First-principles data

cubic Sr2TiMnO6 [Fm-3m, No. 225]; DFT-PBE; largest local spin magnetic moment μ_spin 2.289 μB
trigonal Mn2Sb2O5 [P-3m1, No. 164], at p = 3 GPa; rev-vdW-DF2; largest local spin magnetic moment μ_spin 4.383 μB
SrMn3O6 [C2/m]; DFT (r2SCAN); largest local spin magnetic moment μ_spin 3.630 μB
orthorhombic FeTaO4 [F222, No. 22]; hybrid DFT (HSE06); largest local spin magnetic moment μ_spin 4.156 μB; vs observed: FeTaO4 (P42/mnm): ordered moment = 2.96 μB (for Fe, 77 K)